Simulation summary

•N≡Si2Ga dangling bond with an added F, near the interface of Si3N4 on polar-face Al0.25Ga0.75N, 1.1 Å into the amorphous Si3N4 from interface 1, the metal face, (0001), of Al0.25Ga0.75N against Si3N4 by r²SCAN (remark: one site in one model; one charge is only metastable; the glass itself may hold the carrier; a lower structure may be missing; the passivant doesn't stay bonded at the defect; the defect moves or rebonds away from this site; the carrier is trapped on other atoms nearby; the same calculation in HSE06 missed its lab check) -> transition level above valence band of Al0.25Ga0.75N (+1/-1) 0.49 eV
N on O's site near the interface of Al2O3 on Al0.25Ga0.75N(0001), 0.7 Å into the amorphous Al2O3 from interface 1, the Ga face, (0001), of Al0.25Ga0.75N against Al2O3, at a site bonded to 2 Al + 1 Ga by HSE (remark: one site in one model; the glass itself may hold the carrier; a lower electronic state wasn't relaxed; this method missed its lab check) -> transition level above valence band of Al0.25Ga0.75N (+3/+2) 0.30 eV, transition level below conduction band of Al0.25Ga0.75N (+3/+2) 3.42 eV, transition level above valence band of amorphous Al2O3 (+3/+2) 0.58 eV, transition level below conduction band of amorphous Al2O3 (+3/+2) 4.86 eV